Simulation summary

Calculations on ZrNbBeB$_{3}$ (P3m1) with r2SCAN yield a density ρ of 6.12 g/cm³, a formation energy with respect to competing phases of 56 meV atom⁻¹, a cohesive energy of 6.58 eV atom⁻¹ and a DOS(E$_{F}$) of 0.11 per eV per atom.
With r2SCAN, we obtain for ordered Ga$_{0.5}$Al$_{1.5}$Se$_{3}$ (P1) a density ρ of 4.09 g/cm³, a formation energy with respect to competing phases of 3 meV atom⁻¹ and a cohesive energy of 3.81 eV atom⁻¹.
Calculations on La2Pd4Al5 (Fmmm) with r2SCAN yield a density ρ of 6.50 g/cm³, a formation energy with respect to competing phases of 32 meV atom⁻¹, a cohesive energy of 4.69 eV atom⁻¹ and a DOS(E$_{F}$) of 0.37 per eV per atom.
With r2SCAN, we obtain for ZrNH (Pnma) a density ρ of 6.39 g/cm³, a formation energy with respect to competing phases of -22 meV atom⁻¹ and a cohesive energy of 5.59 eV atom⁻¹.